Calculated properties

With the study of adsorption in HSE06+D4 (starting from r2SCAN's structures), we obtain for a (100) slab of tetragonal Nb₅Ga₂Sb (niobium gallium antimonide) (space group I4/mcm) a HSE06+D4 adsorption energy of oxygen of -2.576 eV.
With r2SCAN, we obtain for MgSi12O24 (space group P1) (no spin) a crystallographic density D_x of 2.41 g/cm³ and an E_coh of 6.25 eV/atom.
With r2SCAN, we obtain for a (11-1) slab of monoclinic Ag₈In₇TcTe₈Se₈ (space group C2) (remark: perhaps lowered by a distortion) a surface energy σ of 0.34 J/m2.
Calculations on rhombohedral SrCa₇Ta₁₂O₃₈ (strontium calcium tantalum oxide) (space group R3) with r2SCANh yield a cell volume per atom of 13.8 A^3/atom.
With r2SCAN, we obtain for trigonal Ni₃AlO₆ (nickel aluminum oxide) (space group P-3m1) a cell volume per atom of 9.8 A^3/atom.
Calculations on the (110) surface of Zn2VO4 (space group Imma) with r2SCAN yield a r²SCAN adsorption energy E_ads of molecularly adsorbed NH₃ of -1.23 eV.
Calculations on rhombohedral lanthanum(III) formate (space group R3m) (gap: G0W0) with the Bethe-Salpeter equation (on r2SCAN's bands) yield a lowest singlet exciton binding energy from the Bethe–Salpeter equation of 2.415 eV, an energy of the first bright exciton relative to the lowest singlet exciton of 1316 meV, a splitting between the lowest singlet and the first non-dark singlet of 69 meV and an energy of the lowest singlet exciton relative to the lowest triplet of 444.8 meV.
With HSE06+D3, we obtain for cubic Ga₄Sb₃As (space group P-43m) a magnetic moment per atom of 0.00 μB/atom.
With r2SCAN+U+rVV10, we obtain for a (010) slab of orthorhombic Fe₁₀OF₁₉ (space group Amm2) a surface energy σ of 0.79 J/m2.
With r2SCAN, we obtain for the Heᵢ defect in tetragonal Pd₆SnSb (palladium tin antimonide) (space group P4/mmm) a binding energy E_b of one inserted He atom of -3.53 eV, a partial atomic volume of a single added He atom of 17.1 Å^3 and a net cell magnetic moment change ΔM for one added He atom of 0.00 μ_B.
Calculations on chalcopyrite LiInTe2 (space group I-42d) with r2SCAN+rVV10 yield a magnetic moment per atom of 0.00 μB/atom.
Calculations on a (111) slab of tetragonal ScAl₂Si (scandium aluminum silicide) (space group P4/mmm) with r2SCAN yield a surface energy σ of 0.86 J/m2.
With r2SCAN, we obtain for a (100) slab of tetragonal intermetallic CsTl₄Bi₂ (space group P4₂/mnm) (remark: on (100), next to Bi, Cs and Tl) a r2SCAN E_act for surface dissociation of H₂ (gas-phase initial state) of 1.148 eV, a H₂ dissociation TS energy (r2SCAN) of 1.15 eV and a final-state energy for H₂ dissociation onto adjacent sites (r2SCAN) of 1.04 eV.
With HSE06, as a correction to r2SCAN+rVV10, we obtain for a (001) slab of monoclinic Ti₃SnO₈ (titanium tin oxide) (space group P2) a HSE06 ionization potential of 8.25 eV and an EA (HSE06) of 4.21 eV.
Calculations on orthorhombic ZnAlAsSe (space group Pmn2₁) with r2SCAN yield an ionisation energy of a hydrogen-like donor of 19.2 meV, a donor Bohr radius of 37.5 angstrom and a static dielectric constant for point-charge screening of 10.0.
With r2SCAN, averaged at 300 K, over all directions, we obtain for orthorhombic Mg₂ZnO₃ (magnesium zinc oxide) (space group Immm) a direction-averaged hole mass of 2.07 m0.
Calculations on trigonal LaHfSbO₆ (space group P312) with r2SCAN+rVV10 yield a theoretical band-gap energy of 4.08 eV.
Calculations on rhombohedral tribarium diarsenate (space group R-3m) with an optimally tuned hybrid (PBE-based, with a spin-orbit correction) yield a theoretical difference between the minimum direct gap and the fundamental gap with the optimally tuned hybrid functional of 0.22 eV.
Calculations on cubic Pr₂Hf₂O₇ (praseodymium hafnium oxide) (space group Fd-3m) with r2SCAN yield a crystallographic density D_x of 8.09 g/cm³ and a signed distance to the hull of all other phases (positive above) of -67 meV atom⁻¹.
With r2SCAN, we obtain for Ca2HfO4 (space group Pbam) a crystallographic density D_x of 5.85 g/cm³, a signed distance to the hull of all other phases (positive above) of 3 meV atom⁻¹ and an E_coh of 6.67 eV/atom.
Calculations on rhombohedral Ba₃Ho₄O₉ (barium holmium oxide) (space group R32) with HSE06 (remark: 4f levels left out) yield a theoretical minimum direct energy gap of 4.77 eV.
With r2SCAN, we obtain for monoclinic AgTi₄₈S₂₄ (silver titanium sulfide) (space group Pm) (spin-unpolarized) a formation energy of -1.15 eV/atom.
Calculations on Sr2PdSn6 (space group Cmce) with PBEsol yield a crystallographic density D_x of 6.64 g/cm³, a signed distance to the hull of all other phases (positive above) of 22 meV atom⁻¹ and a density of states at the Fermi level of 0.33 per eV per atom.
Calculations on orthorhombic AgInSeS (space group I2₁2₁2₁) with an optimally tuned hybrid (PBE-based, with a spin-orbit correction) yield a theoretical difference between the minimum direct gap and the fundamental gap with the optimally tuned hybrid functional of 0.00 eV.